DFT results

Within r²SCAN, Ba₃Li₂H₄OCl₂ (I4/mmm) is found to have a G of 25 GPa and a Young's modulus of elasticity of 62 GPa. Within r2SCAN+rVV10, Al₁₂Zn₆CrMoW₄ (Pm) is found to have a G of 117 GPa and a Young's modulus of elasticity of 283 GPa. Ti₅LiO₈ (C2/m) was studied in r²SCAN, where its G equals 56 GPa and its Young's modulus of elasticity equals 143 GPa. BiTlCs₂S₃ (P1̄) was studied in r2SCAN+rVV10, where its G equals 5 GPa and its Young's modulus of elasticity equals 14 GPa.